m-HfO₂, Os_Hf defect, spin state with total moment 2 μB for defect charge 0 and 1 μB for defect charge -1; HISS (remark: this method missed its lab check); (0/−) thermodynamic transition level above the valence band edge 4.07 eV; (0/−) thermodynamic transition level below the conduction band edge 2.50 eV
fcc Cu(111) / D022 Al3Hf(112) junction, written bottom/top, 15:3 surface unit cells matched, mismatch strain up to 3%, each crystal twisted by 11° from the previous one (close-packed rows); r2SCAN meta-GGA (remark: an idealized interface); interface interlayer spacing, Cu below, Al₃Hf above 2.19 Å; shortest Cu-Al distance between the lower Cu and the upper Al₃Hf 2.38 Å; shortest Cu-Hf distance between the lower Cu and the upper Al₃Hf 2.51 Å
gas-phase electron-impact dissociative ionization e + SiFClI → SiClI⁺ + F + 2e; B2GP-PLYP-D3(BJ)//ωB97X-D3(BJ) (remark: not checked against measurements); 0 K thermochemical limit for the reaction 13.67 eV
OH-terminated amorphous SiO₂ (4.1 OH nm⁻²), reaction O-[C3H9Si]* + Hf(OiPr)4 → O-Hf(OiPr)3* + [C3H9Si]OiPr (Hf(OiPr)4 = tetraisopropoxohafnium) at a full inhibitor layer of (dimethylamino)trimethylsilane (bound by SiMe3(NMe2) + H* → SiC3H9* + C2H7N; 2.8 per nm²), less one molecule per cell,, in-plane cell area 1.45 nm², pressure of the gas 10 Pa; transition-state theory on optB88-vdW//r2SCAN+rVV10 (remark: not checked against measurements; crowded by its periodic images; from a constrained structure, not a true saddle; one patch of a glass that a learned potential made; the slab has a lower form; the top may be a constrained point on the way into the layer; with estimated vibrations); log10(k/s⁻¹) from the adsorbed state at 250 °C 4.6
amorphous In-Ga-Zn oxide (In:Ga:Zn = 1:2:1), Zn atom (neighbours O at 1.84, 1.92 and 1.93 Å; nearest metal Ga at 3.06 Å; 2.03 Å from the defect) at an O vacancy (charge +1; the missing O was bonded to 1 In, 1 Ga and 1 Zn; nearest metals Ga at 1.9 Å, Zn at 2.0 Å, In at 2.9 Å, Ga at 3.1 Å and Ga at 3.2 Å); r2SCAN meta-GGA (remark: a learned potential made the glass; this form is never the stable one in HSE06); integrated s spin density within the atom's PAW sphere 0.010 electrons; p-electron spin moment of the atom within its PAW sphere 0.024 electrons; nd↑ − nd↓ in the atom's PAW sphere 0.015 electrons
bare Rh(111) surface, surface Rh atom (bonded to 9 Rh, and to C and Al of the adsorbate; 0.2 Å above the adsorbate-free surface's top heavy atom) beside intact adsorbed AlMe2(OiPr), surface coverage 1.01 nm⁻²; RPBE ΔSCF on r2SCAN+rVV10 geometries (remark: its lab check passed, but had no case like this; partly dissociated, with a bond stretched by over 18%; at best metastable, as a reacted form is lower); BE(Rh 3d5/2) relative to the Fermi edge with single-line experimental calibration 307.15 eV; ΔBE(Rh 3d5/2) vs. the substrate peak -0.07 eV
an interstitial O2 molecule in amorphous In-Ga-Zn oxide (In:Ga:Zn = 1:1:4), charge 0, as a triplet O2 molecule, with O bonded to no metal, and O bonded to no metal; r2SCAN meta-GGA (remark: a learned potential made the glass); oxygen–oxygen bond length 1.213 Å; highest harmonic frequency from a partial Hessian of the defect atoms only 1525 cm⁻¹; average Bader effective charge of the O in question -0.07 e
Si(111), with one CH3 on each top Si atom, etch step (*Si)3Si(CH3) + H2O(g) + H2O(g) → (*Si)2Si(CH3)(OH) + *SiH + H2O(g) (H2O breaking the Si-Si back bond, with a second H2O as the proton's relay), 1.15 nm² cell; r2SCAN+rVV10 (remark: the saddle covers only a later part of the step); zero-point energy term ΔZPE in the reaction barrier from the adsorbed state -0.03 eV; ΔZPE (separated reactants → TS) 0.08 eV
wurtzite Al₀.₇₅Sc₀.₂₅N with 2.08% Ca and 2.08% Si on the cation sublattice, fully relaxed Al₃₄Sc₁₂SiCaN₄₈ supercell, one special quasi-random structure; DFT-LDA (remark: not checked against measurements); lattice constant a 3.208 Å; unit-cell dimension along the c axis 4.964 Å
amorphous InGaZnO_x (In/Ga/Zn molar ratio 2/2/1), In atom (bonded to 6 O at 2.01 to 2.57 Å), pristine, quenched model 7; HSE06 on r2SCAN geometries (remark: such values missed their lab check, which had only other elements; a learned potential made the glass); ¹¹⁵In quadrupolar coupling constant C_Q -398 MHz
B-Ta₂O₅, Zn_Ta defect; HSE06 hybrid DFT (remark: the host's gap is unsure); (2+/+) thermodynamic transition level above the valence band edge 1.56 eV; (2+/+) thermodynamic transition level below the conduction band edge 3.20 eV; (+/3−) thermodynamic transition level above the valence band edge 1.64 eV; (+/3−) thermodynamic transition level below the conduction band edge 3.12 eV
the gas-phase reaction BH2Br → BH2 + Br; a collision-limit estimate on PBE0-D3(BJ) with Lindemann falloff (remark: not checked against measurements); log10 of the upper limit to the rate constant in s⁻¹ at 300 °C in 100 Pa of N₂ -28.2
reactant complex of the gas-phase abstraction Ru(cymene)(chd) + H → Ru(cyclo[C(C(CH3)2)CHCHC(CH3)CHCH])(chd) + H2, doublet; chd: 1,3-cyclohexadiene, cymene: p-cymene; PBE0-D3(BJ)//ωB97X-D3(BJ) (remark: not checked against measurements); H_rel (298 K, separated reactants as zero) -78.4 kJ mol⁻¹
Rh₃V (Pm-3m); r2SCAN meta-GGA (remark: not checked against measurements); V-s fraction of the projected DOS at the Fermi energy 2 %; percentage V p character of the projected density of states at the Fermi level 1 %; PDOS_V-d(EF)/ΣPDOS(EF) 26 %; Rh-s fraction of the projected DOS at the Fermi energy 3 %; percentage Rh p character of the projected density of states at the Fermi level 3 %; PDOS_Rh-d(EF)/ΣPDOS(EF) 65 %
diamond (C), Os_C defect, most favourable atomic arrangement for each defect charge; r2SCAN meta-GGA (remark: one charge would lose its carrier to a band); (+/0) thermodynamic transition level above the valence band edge -0.04 eV; pressure coefficient of the energy separation from the VBM up to the (+1/0) level -1 meV/GPa; d(EC − ET)/dp, +1/0 level 6 meV/GPa
surface reaction SiH₃SiH_ads → SiH₃_ads + SiH_ads on C54 TiSi₂(111), Si termination; harmonic transition-state theory on optB88-vdW//rev-vdW-DF2 (remark: the same calculation in rev-vdW-DF2 missed its lab check on barriers; the saddle has no imaginary mode on a rigid slab); log10 of the rate constant of the forward reaction in s⁻¹ at 200 °C 6.6; log10 of the rate constant of the forward reaction in s⁻¹ at 300 °C 7.4; log10 of the rate constant of the forward reaction in s⁻¹ at 400 °C 8.0; common logarithm of the rate constant of the back reaction in s⁻¹ per site, at 300 °C and unit coverages 9.0
an isolated pair of neutral Cs and Pt atoms, lowest electronic state found, head-on collision, by centre-of-mass energy; scalar-relativistic MP2 (remark: not checked against measurements; lacks spin-orbit coupling, which matters here); r_min(E = 1 eV) 1.937 Å; r_min(E = 3 eV) 1.867 Å; r_min(E = 10 eV) 1.719 Å; r_min(E = 30 eV) 1.524 Å; r_min(E = 100 eV) 1.270 Å
the transition state of the gas-phase ligand exchange Ir(acac)(CO)2 + Al(CH3)3 → Ir(CH3)(CO)2 + Al(acac)(CH3)2, singlet path; acac: acetylacetonate; ωB97X-D3(BJ); imag. freq. (abs. value) 123 cm⁻¹; Hirshfeld charge of the first reactant fragment 0.22 e
bare W(110) surface, C atom (bonded to 3 H and N; one of 4 alike) of intact adsorbed SiMe2(NMe2)2, surface coverage 0.88 nm⁻²; PBEsol ΔSCF on r2SCAN+rVV10 geometries (remark: not checked against measurements; at best metastable, as a reacted form is lower); C 1s core-electron binding energy shift (ΔCEBE) from C attached to 3 H and one N in an isolated SiMe2(NMe2)2 molecule after adding the work function of the surface without adsorbate -0.29 eV
clean (110) surface of RuAl, surface Ru atom (bonded to 6 Al and 4 Ru, and to N of the adsorbate; 0.1 Å above the adsorbate-free surface's top heavy atom) beside reacted NO (split into N (on Al and Ru) and O (on Al and Ru)), surface coverage 1.00 nm⁻²; r2SCAN+rVV10 (remark: other products may be lower); min. Ru-Al bond distance 2.59 Å; maximum bond distance r_max(Ru–Al) 2.69 Å; min. Ru-Ru bond distance 2.89 Å; Ru-Ru bond length (max) 2.99 Å; d(Ru–N_ads) 1.83 Å
two-atom system of uncharged Co and Ta in free space, pair energy minus the sum of the isolated-atom energies, lowest state found; scalar-relativistic r2SCAN (remark: not checked against measurements; r2SCAN's free Co atom has a configuration that isn't the lowest in CCSD(T); lacks spin-orbit coupling, which matters here); pair interaction energy at an interatomic distance of 1 Å 124.0 eV; pair interaction energy at an interatomic distance of 1.1 Å 71.70 eV; pair interaction energy at an interatomic distance of 1.2 Å 40.60 eV; pair interaction energy at an interatomic distance of 1.3 Å 21.81 eV; pair interaction energy at an interatomic distance of 1.4 Å 10.70 eV; pair interaction energy at an interatomic distance of 1.5 Å 4.272 eV
amorphous InGaZnO_x (In/Ga/Zn molar ratio 5/1/3), Zn atom (bonded to 4 O; 3.68 Å from the defect) at an O vacancy (charge 0; the missing O was bonded to 2 In, 1 Ga and 1 Zn; nearest metals Ga at 1.8 Å, In at 2.1 Å, In at 2.1 Å, Zn at 2.5 Å and Ga at 3.5 Å); r2SCAN meta-GGA (remark: not checked against measurements; a learned potential made the glass; with the core hole its sign may differ); Zn 1s binding energy shift without final-state effects, relative to the Zn average in the defect-free film -0.08 eV; ΔEB(Zn 1s, initial state) with respect to the same site in the defect-free cell -0.04 eV
melt-quenched amorphous InGaZnO₄ (quench rate 270 K/ps), O atom (bonded to 2 In and 1 Ga; 2.99 Å from the defect) at an O vacancy (charge +2; the missing O was bonded to 1 In, 1 Ga and 1 Zn; nearest metals In at 1.9 Å, Zn at 2.0 Å, Ga at 2.5 Å, Ga at 3.1 Å and Ga at 3.3 Å); HSE06 on r2SCAN geometries (remark: such values missed their lab check; a learned potential made the glass; the sign means little, as η is near 1); ¹⁷O quadrupole coupling constant (C_Q) 4.91 MHz
amorphous ZrO₂ film with TiN(001) top and bottom electrodes and 5.2 × 10¹⁴ cm⁻² of extra oxygen, O atom (bonded to 3 Zr at 2.08 to 2.22 Å; 4.0 Å into the amorphous ZrO2 from the electrode's outer plane) in a stack; LAK ΔSCF on r2SCAN geometries (remark: atoms' shifts narrowly missed their lab check; one small model of the interface; the oxide's binding energies are probably too high); O 1s XPS peak position in binding energy (EF = 0, calibrated to one measured peak) 529.68 eV
gas-phase electron-impact dissociative ionization e + CH₂Br → CHBr⁺ + H + 2e; r2SCAN-D4//ωB97X-D3(BJ) (remark: not checked against measurements); 0 K thermochemical limit for the reaction 13.35 eV
OH-terminated amorphous Al₂O₃ (7.2 OH nm⁻²), reaction RuCpEt(CO)2 → Ru(C5H5)Et(CO)* + CO (RuCpEt(CO)2 = dicarbonyl(cyclopentadienyl)(ethyl)ruthenium), 1.11 nm² supercell; rev-vdW-DF2//r2SCAN+rVV10 (remark: r2SCAN+rVV10 missed its lab check on barriers; one patch of a glass that a learned potential made; the slab has a lower form); transition-state level, with the zero of energy at the separated reactants 1.30 eV
aqueous cleavage of the Si-Si bond of SiH(OSiH3)2-SiH3 (a cluster model of silicon's native oxide) by HF, associative attack at 1 molar etchant, with 3 more water molecules included explicitly; ωB97M-V/SMD//B3LYP-D4 (remark: this method missed its lab check); Gibbs free energy of activation ΔG‡ at 25 °C for the greatest climb from the reactants or any previously reached minimum 89.1 kJ mol⁻¹; log10 k (Eyring, per bond, k in s⁻¹, 25 °C, 1 M etchant) -2.8; decimal logarithm of the second-order Eyring rate coefficient per bond in dm³ mol⁻¹ s⁻¹ at 25 °C and infinite dilution -2.8
CH₂NCH(ads) → CHNCH(ads) + H(ads) on Si-terminated tetragonal MoSi₂(112); harmonic transition-state theory on rev-vdW-DF2 (remark: this method missed its lab check on barriers; the surface itself rearranges; the barrier may be too low, as DFT didn't follow the whole path); log10 of the rate constant of the forward reaction in s⁻¹ at 200 °C 0.8; log10 of the rate constant of the forward reaction in s⁻¹ at 300 °C 2.9; log10 of the rate constant of the forward reaction in s⁻¹ at 400 °C 4.4; common logarithm of the rate constant of the back reaction in s⁻¹ per site, at 300 °C and unit coverages 5.1
Al on W's site in free-standing monolayer 2H-WSe2; HSE06 hybrid DFT (remark: a lower bound, as the guest's own compounds aren't counted; not checked against measurements); formation energy of the neutral defect under W-rich conditions, with μ_Al referenced to fcc Al 2.59 eV; formation energy of the neutral defect under Se-rich conditions, with μ_Al referenced to fcc Al 0.65 eV
aqueous equilibrium [AuI2]⁻ + I⁻ ⇌ [AuI3]²⁻; r2SCAN-D4/SMD//B3LYP-D4 with 12 explicit outer waters (remark: the same calculation in ωB97M-V/SMD missed its lab check; the method's mean absolute error on like measurements is 1.9 log units; a species often fell apart among outer waters); log stability constant (log₁₀ K) at 25 °C -6.9
the gas-phase dissociative electron attachment e⁻ + MnOBr → MnBr⁻ + O; CCSD(T)//ωB97X-D3(BJ) (remark: not checked against measurements); 0 K thermochemical limit for the reaction 2.45 eV
freestanding (100)-oriented brookite (Pbca) TiO₂ film 6 cation layers thick, indexed in a 9.2 × 5.4 × 5.1 Å basis, double-sided HF adsorption, 1 per side per 28 Å² cell; PBEsol on r2SCAN+rVV10 geometries (remark: not checked against measurements; sensitive to the arrangement of H); magnitude of the vacuum potential step across the slab 0.00 eV